DD-RSH-CAM with spin-orbit coupling predicts that PbTi3O7 (P21/m) has a calculated excess of the smallest direct bandgap over the fundamental bandgap at the DD-RSH-CAM level of 0.36 eV.
DD-RSH-CAM with spin-orbit coupling gives Ba3Ga3NbSi2O14 (P321) a calculated excess of the smallest direct bandgap over the fundamental bandgap at the DD-RSH-CAM level of 0.12 eV.
DD-RSH-CAM with spin-orbit coupling predicts that Y2Hf2O5S2 (I4/mmm) has a calculated excess of the smallest direct bandgap over the fundamental bandgap at the DD-RSH-CAM level of 0.00 eV.
DD-RSH-CAM with spin-orbit coupling predicts that BaSrHfZrO6 (F-43m) has a calculated excess of the smallest direct bandgap over the fundamental bandgap at the DD-RSH-CAM level of 0.00 eV.
DD-RSH-CAM with spin-orbit coupling predicts that Pb2O3 (P21/c) has a calculated excess of the smallest direct bandgap over the fundamental bandgap at the DD-RSH-CAM level of 0.20 eV.
DD-RSH-CAM with spin-orbit coupling gives Li3Ca2SbO6 (Fddd) a calculated excess of the smallest direct bandgap over the fundamental bandgap at the DD-RSH-CAM level of 0.00 eV.
DD-RSH-CAM with spin-orbit coupling predicts that Sr(N3)2 (Fddd) has a calculated excess of the smallest direct bandgap over the fundamental bandgap at the DD-RSH-CAM level of 0.00 eV.
DD-RSH-CAM with spin-orbit coupling gives BiScO3 (C2/c) a calculated excess of the smallest direct bandgap over the fundamental bandgap at the DD-RSH-CAM level of 0.16 eV.
DD-RSH-CAM with spin-orbit coupling predicts that HgSnS3 (C2221) has a calculated excess of the smallest direct bandgap over the fundamental bandgap at the DD-RSH-CAM level of 0.00 eV.
DD-RSH-CAM with spin-orbit coupling predicts that CaZrV2O8 (I-4m2) has a calculated excess of the smallest direct bandgap over the fundamental bandgap at the DD-RSH-CAM level of 0.00 eV.
DD-RSH-CAM with spin-orbit coupling predicts that t-ZrO2 has a calculated excess of the smallest direct bandgap over the fundamental bandgap at the DD-RSH-CAM level of 0.08 eV.
DD-RSH-CAM with spin-orbit coupling gives CaYAlSiO6 (Pc) a calculated excess of the smallest direct bandgap over the fundamental bandgap at the DD-RSH-CAM level of 0.02 eV.
DD-RSH-CAM with spin-orbit coupling predicts that GaSiTe (R-3m) has a calculated excess of the smallest direct bandgap over the fundamental bandgap at the DD-RSH-CAM level of 0.39 eV.
DD-RSH-CAM with spin-orbit coupling predicts that chalcopyrite ZnSnAs2 (I-42d) has a calculated excess of the smallest direct bandgap over the fundamental bandgap at the DD-RSH-CAM level of 0.00 eV.
DD-RSH-CAM with spin-orbit coupling gives BaBS3 (P21/c) a calculated excess of the smallest direct bandgap over the fundamental bandgap at the DD-RSH-CAM level of 0.11 eV.
DD-RSH-CAM with spin-orbit coupling gives gahnite (ZnAl2O4) a calculated excess of the smallest direct bandgap over the fundamental bandgap at the DD-RSH-CAM level of 0.00 eV.